Computed values

MgMnF₄ (C2/c) was studied in HSE06 hybrid DFT, where its volume equals 11.6 Å³ per atom.
A neutral v_{Ga} center (site 3 of 3) in Ba₂ZnIn₃Ga₄ (P4̄m2) (30-atom cell) was studied in GGA-PBEsol, where its density of states within about 0.4 eV of the Fermi level equals 0.378 states/eV per atom.
Within HSE06 hybrid DFT, RuIr₂Si₂(0001) surface (P3̄m1) (10.2 Å film) (remark: doubtful: it includes the strain energy of another functional's geometry) is found to have a surface energy of 2.18 J/m².
Within MACE-MPA-0 (machine-learned potential), W₂Ni₃IrCo₂ (Pm) is found to have a bulk modulus of 275 GPa.
Within r2SCAN meta-GGA, YCuAs₂(100) surface (I4/mmm) (5.8 Å film) is found to have a work function of 4.54 eV.
Within MACE-MPA-0 (machine-learned potential), ordered Sr₀.₅Ca₀.₅PdP (Pmm2) is found to have a bulk modulus of 74 GPa.
A sheet of MoSSe (Pmmn) (2 layers) was studied in r²SCAN+D3(BJ), where its cleavage energy equals 0.47 J/m².
A neutral v_{As} center (site 1 of 2) in ordered In₀.₅Al₀.₅P₀.₂₅As₀.₇₅ (Amm2) (32-atom cell, from the pure elements) was studied in r2SCAN meta-GGA, where its formation energy equals 3.46 eV.
Within HSE06 hybrid DFT, the (010) surface of NaCNS (Pnma) (10.0 Å film) is found to have a surface energy of 0.14 J/m².
Within HSE06 hybrid DFT, an Ag_{Pd} center (next to 2 Co and 10 Pd) in CoPd₇ (Fm3̄m) (1 in 28) is found to have a density of states within about 0.4 eV of the Fermi level of 0.489 states/eV per atom, a spin polarisation near the Fermi level of -63.18 %, a net spin moment of the cell of 19.42 μB and a largest spin moment on one atom of 2.607 μB.
In₄HgSe₃(110) surface (Pmn2₁) (12.0 Å film) was studied in HSE06 hybrid DFT, where its ionization potential equals 4.41 eV.
A neutral v_{W} center (site 1 of 2) in TiW₃N₄ (Imm2) (32-atom cell, from the pure elements) was studied in r²SCAN+SOC (remark: doubtful: it includes the strain energy of another functional's geometry), where its formation energy equals -0.98 eV.
Ba₄S₃O (P4̄3m) was studied in GGA-PBEsol, where its calculated band gap equals 2.31 eV.
BaSr₂Sc₂O₆ (I4/mmm) was studied in r2SCAN meta-GGA, where its hole mass (harmonic mean over directions) equals 1.367 m_e.
Within HSE06 hybrid DFT, the (001) surface of Rb2SbF5 (Cmcm) (16.9 Å film) is found to have an electron affinity of 1.15 eV.
The (010) surface of Ga2SSeTe (Cm) (7.8 Å film) was studied in HSE06 hybrid DFT, where its calculated smallest direct gap equals 2.723 eV.